Calculated properties

| formula | space group | system | theory | remark | result |
|---|---|---|---|---|---|
| La0.875Y0.125ScO3 | Pnma | random alloy | HSE06 | - | gaps to the conduction edge at other points (near k = (0.05, 0.04, 0.25)) 5.98 eV; gaps to the conduction edge at other points (zone-boundary point k = (0.5, 0, 0.5)) 6.26 eV |
| CuBSe₁.₂₅S₀.₇₅ | I4̄2d | randomly mixed alloy | HSE06 | - | gaps to the conduction edge at other points (near k = (0.23, 0, 1)) 2.69 eV; gaps to the conduction edge at other points (near k = (0.63, 0, 0)) 2.82 eV |
| ZnGe0.893Si0.107As2 | I-42d | random alloy | HSE06 | - | gaps to the conduction edge at other points (zone-boundary point k = (0.5, 0.5, 0)) 1.37 eV |
| In₀.₆₅Ga₀.₃₅TaO₄ | P2/c | randomly mixed alloy | HSE06 | - | gaps to the conduction edge at other points (near k = (0.29, 0.49, 0.35)) 5.51 eV; gaps to the conduction edge at other points (zone-boundary point k = (0, 0.5, 0)) 5.60 eV; gaps to the conduction edge at other points (Γ) 5.70 eV |
| ZnSnAs₀.₂₀₈Sb₁.₇₉₂ | I4̄2d | randomly mixed alloy | HSE06 | - | gaps to the conduction edge at other points (zone-boundary point k = (0.5, 0.5, 0)) 0.76 eV |
| Cu2MgSiSeS3 | Pmn21 | random alloy | HSE06 | - | gaps to the conduction edge at other points (near k = (0, 0, 0.39)) 3.06 eV |
| Cu₂Zn₀.₃₇₅Mg₀.₆₂₅SiS₄ | Pmn2₁ | randomly mixed alloy | HSE06 | - | gaps to the conduction edge at other points (near k = (0, 0, 0.4)) 3.12 eV; gaps to the conduction edge at other points (near k = (0, 0, 0.22)) 3.30 eV |
| As₂Te₀.₃₃₃Se₂.₆₆₇ | C2/m | randomly mixed alloy | HSE06 | - | gaps to the conduction edge at other points (near k = (0.62, 0, −0.49)) 1.02 eV; gaps to the conduction edge at other points (near k = (0.26, 0, −0.47)) 1.04 eV; gaps to the conduction edge at other points (near k = (0.03, 0, 0.31)) 1.05 eV; gaps to the conduction edge at other points (zone-boundary point k = (1, 0, 0)) 1.21 eV |
| LuTa₀.₂₅Nb₀.₇₅O₄ | C2/c | randomly mixed alloy | HSE06 | - | gaps to the conduction edge at other points (zone-boundary point k = (0, 1, 0)) 5.30 eV; gaps to the conduction edge at other points (near k = (0.01, 0.2, 0.35)) 5.37 eV; gaps to the conduction edge at other points (near k = (0.2, 1, −0.14)) 5.41 eV; gaps to the conduction edge at other points (near k = (0.59, 0, −0.61)) 5.58 eV |
| Ga₀.₃₆₉In₀.₆₃₁P | F4̄3m | randomly mixed alloy | HSE06 | - | gaps to the conduction edge at other points (L) 2.25 eV |
| WSSe | P6₃/mmc | randomly mixed alloy | HSE06 | - | gaps to the conduction edge at other points (K) 1.72 eV |
| W₀.₈₉₇Mo₀.₁₀₃S₂ | R3m | randomly mixed alloy | HSE06 | - | gaps to the conduction edge at other points (near k = (0.33, 0.33, 0)) 1.60 eV |
| Al₀.₅₁₁Ga₀.₄₈₉Sb | F4̄3m | randomly mixed alloy | HSE06 | - | gaps to the conduction edge at other points (near k = (0.39, 0.39, 0.39)) 1.52 eV; gaps to the conduction edge at other points (near k = (0.89, 0, 0)) 1.54 eV |
| Zr0.75Hf0.25O2 | P21/c | random alloy | HSE06 | - | gaps to the conduction edge at other points (near k = (0.45, 0, 0.14)) 5.28 eV |
| As₀.₅₃₃Bi₁.₄₆₇Te₃ | R3̄m | randomly mixed alloy | HSE06 | - | gaps to the conduction edge at other points (near k = (0, 0.13, 1.23)) 1.03 eV; gaps to the conduction edge at other points (zone-boundary point k = (0.5, 0, 0.5)) 1.09 eV; gaps to the conduction edge at other points (near k = (0.13, 0.13, 0)) 1.19 eV |
| CuAl₀.₇₅In₀.₂₅Te₂ | I4̄2d | randomly mixed alloy | HSE06 | - | gaps to the conduction edge at other points (zone-boundary point k = (0.5, 0.5, 0)) 2.02 eV; gaps to the conduction edge at other points (near k = (0.06, 0, 1)) 2.15 eV |
| GaS₀.₈₈₆Te₀.₁₁₄ | P6₃/mmc | randomly mixed alloy | HSE06 | The cell didn't keep the structure that is given, since the atoms of one kind of site moved 0.13 Å together, so its values are those of a distorted form | gaps to the conduction edge at other points (K) 2.42 eV |
| RuGe₀.₂₅Si₀.₇₅ | P2₁3 | randomly mixed alloy | HSE06 | - | gaps to the conduction edge at other points (near k = (0.3, 0.22, 0)) 0.70 eV; gaps to the conduction edge at other points (near k = (0.33, 0.1, 0)) 0.72 eV |
| Hf0.367Ti0.633S3 | P21/m | random alloy | HSE06 | - | gaps to the conduction edge at other points (near k = (0.2, 0, −0.05)) 1.59 eV; gaps to the conduction edge at other points (zone-boundary point k = (0.5, 0, −0.5)) 1.76 eV; gaps to the conduction edge at other points (zone-boundary point k = (0.5, 0, 0)) 1.79 eV |
| Ga₀.₇₅In₀.₂₅Se | P6̄m2 | randomly mixed alloy | HSE06 | - | gaps to the conduction edge at other points (L) 1.96 eV |
| Ba₃Bi₀.₅Sb₀.₅N | P6₃/mmc | randomly mixed alloy | HSE06 | - | gaps to the conduction edge at other points (near k = (0, 0, 0.21)) 1.54 eV |
| GaP0.967N0.033 | P63mc | random alloy | HSE06 | - | gaps to the conduction edge at other points (near k = (0.45, 0, 0.33)) 2.22 eV |
| Mg₀.₀₆₇Ge₀.₉₃₃Te | R3m | randomly mixed alloy | HSE06 | - | gaps to the conduction edge at other points (near k = (0.37, 0, 0.44)) 1.14 eV; gaps to the conduction edge at other points (zone-boundary point k = (0, 0, 1.5)) 1.20 eV |
| Sc₂Te₂.₆₈₈Se₀.₃₁₂ | Fddd | randomly mixed alloy | HSE06 | - | gaps to the conduction edge at other points (zone-boundary point k = (0, 1, 0)) 0.65 eV |